Calculated properties

Within r2SCAN+rVV10 with HSE06 band edges, cubic CdS (110)/cubic Lu2Ti2O7 (110) is found to have a valence offset (film less substrate) of 1.21 eV and a conduction offset (film less substrate) of -0.955 eV.
Within r2SCAN with HSE06 band edges, the Si (110)–Hf5Si3 interface is found to have an electron barrier of 0.448 eV and a hole barrier of 0.671 eV.
Within r2SCAN+rVV10, 3C-Ag (100) deposited on tetragonal Rb2CaH4 (001) is found to have a shortest distance across of 2.03 Å and an interface dipole of 2.96 eV.
Within r2SCAN+rVV10 with HSE06 band edges, Fm-3m BaO(100) on Fm-3m BaF2(111) is found to have a valence offset (film less substrate) of 4.69 eV and a conduction offset (film less substrate) of -0.922 eV.
Within r2SCAN+rVV10, face-centered cubic Au (111) deposited on tetragonal NaMgAs (001), lattice match 2 is found to have a shortest distance across of 2.72 Å and an interface dipole of 2.61 eV.
Fm-3m K2Te(110) on I4/mmm Sr3Ti2O7(001) was studied in r2SCAN+rVV10 with HSE06 band edges, where its valence offset (film less substrate) equals 0.877 eV and its conduction offset (film less substrate) equals 0.206 eV.
Within r2SCAN+rVV10, cubic YSe (100) deposited on rhombohedral NaBiO3 (0001) (remark: this method failed a lab check: work of separation) is found to have a work of separation of 4.96 J/m².
Pm-3m Ca3SnO(110) on P63/mmc BN(0001) was studied in r2SCAN+rVV10, where its work of separation equals 0.295 J/m², its shortest distance across equals 2.86 Å and its interface dipole equals 0.821 eV.
Within r2SCAN+rVV10 with HSE06 band edges, rhombohedral LiCoO2 (10-14)/cubic GaAs (110), lattice match 2 is found to have a valence offset (film less substrate) of -1.66 eV and a conduction offset (film less substrate) of 1.29 eV.
Within r2SCAN+rVV10, scheelite-type CaWO4 (001) deposited on cubic Cu3NbS4 (110), lattice match 2 is found to have a shortest distance across of 1.88 Å.
Within r2SCAN, AlDyCO in P63mc, hexagonal is found to have a formation energy of -1.9 eV/atom.
Fm-3m Al(100) on Pnma PtSi(011) was studied in r2SCAN+rVV10, where its work of separation equals 2.07 J/m², its shortest distance across equals 2.40 Å and its contact potential equals -0.701 eV.
Fm-3m Pt(100) on Ia-3 Lu2O3(110), fit 3 was studied in r2SCAN+rVV10 (remark: this method failed a lab check: work of separation), where its work of separation equals 1.67 J/m².
hexagonal CdS (11-20) deposited on cubic YN (100) was studied in r2SCAN+rVV10, where its work of separation equals 0.727 J/m², its shortest distance across equals 2.42 Å and its interface dipole equals 1.83 eV.
Nb3Te2 in I4/mmm, tetragonal was studied in r2SCAN, where its density equals 7.60 g/cm³, its energy above competing phases equals 2 meV/atom, its cohesive energy equals 5.18 eV/atom and its states at Fermi level equals 0.50 per eV per atom.
the orthorhombic Ni2Si (100)/α-CaF2 (111) interface was studied in r2SCAN+rVV10 with HSE06 band edges (remark: this method failed a lab check: a barrier's change between two metals on one substrate), where its electron barrier equals 3.09 eV and its hole barrier equals 6.40 eV.